V7Cr [I4/mmm], +3% biaxial strain in the (001) plane by PBEsol -> lowest q = 0 optical phonon frequency ν$_{opt}$ (minus sign if imaginary) 148.3 1/cm